Computed values

* RuAl2 (space group Fddd): r²SCAN hydrostatic pressure coefficient of the energy gap 2.0 meV/GPa, computed dE_g/d ln V -0.37 eV, computed direct-gap volume deformation potential a_V -1.75 eV, modulus of hydrostatic compression 183 GPa
* BaCu2Te2Se6 (space group P-1): r²SCAN+rVV10 hydrostatic pressure coefficient of the energy gap -103 meV/GPa, computed dE_g/d ln V 2.25 eV, computed direct-gap volume deformation potential a_V 1.47 eV, modulus of hydrostatic compression 21.7 GPa
* monoclinic mercurous sulfate (space group P2/c): r²SCAN+rVV10 hydrostatic pressure coefficient of the energy gap -6.8 meV/GPa, computed dE_g/d ln V 0.30 eV, computed direct-gap volume deformation potential a_V -0.39 eV, modulus of hydrostatic compression 44.4 GPa
* tetragonal C2 Cl1 Cs1 N2 Ni1 (space group I4/mmm): r²SCAN hydrostatic pressure coefficient of the energy gap -141 meV/GPa, computed dE_g/d ln V 3.63 eV, computed direct-gap volume deformation potential a_V 2.97 eV, d ln M/d ln V 0.04, modulus of hydrostatic compression 25.7 GPa
* Mo2Se3S (space group P-6m2): r²SCAN+rVV10 hydrostatic pressure coefficient of the energy gap -16.3 meV/GPa, computed dE_g/d ln V 0.64 eV, computed direct-gap volume deformation potential a_V -1.25 eV, modulus of hydrostatic compression 39.3 GPa
* monoclinic O2 Sb2 Se3 Sr2 (space group C2/m): r²SCAN hydrostatic pressure coefficient of the energy gap -37.9 meV/GPa, computed dE_g/d ln V 1.53 eV, computed direct-gap volume deformation potential a_V 0.81 eV, modulus of hydrostatic compression 40.3 GPa
* triclinic Na2 Nb4 O19 Se4 (space group P-1): r²SCAN hydrostatic pressure coefficient of the energy gap -4.3 meV/GPa, computed dE_g/d ln V 0.24 eV, computed direct-gap volume deformation potential a_V 0.00 eV, modulus of hydrostatic compression 55.5 GPa
* monoclinic Bi2 S4 Zn1 (space group C2/m): r²SCAN hydrostatic pressure coefficient of the energy gap -66.4 meV/GPa, computed dE_g/d ln V 2.07 eV, computed direct-gap volume deformation potential a_V 2.38 eV, modulus of hydrostatic compression 31.2 GPa
* monoclinic As2 Ba2 Ge1 (space group P2_1/c): r²SCAN+rVV10 hydrostatic pressure coefficient of the energy gap -4.7 meV/GPa, computed dE_g/d ln V 0.18 eV, computed direct-gap volume deformation potential a_V 0.29 eV, modulus of hydrostatic compression 38.9 GPa
* rhombohedral Cr1 F6 W1 (space group R-3): r²SCAN+U hydrostatic pressure coefficient of the energy gap 12.4 meV/GPa, computed dE_g/d ln V -0.37 eV, computed direct-gap volume deformation potential a_V -0.05 eV, d ln M/d ln V 0.00, modulus of hydrostatic compression 29.8 GPa
* monoclinic sodium aluminum molybdate (space group C2/c): r²SCAN hydrostatic pressure coefficient of the energy gap 8.1 meV/GPa, computed dE_g/d ln V -0.31 eV, computed direct-gap volume deformation potential a_V -0.33 eV, modulus of hydrostatic compression 38.3 GPa
* C6H5N2Cl (space group P-1): r²SCAN+rVV10 hydrostatic pressure coefficient of the energy gap 85.8 meV/GPa, computed dE_g/d ln V -1.14 eV, computed direct-gap volume deformation potential a_V -0.96 eV, modulus of hydrostatic compression 13.2 GPa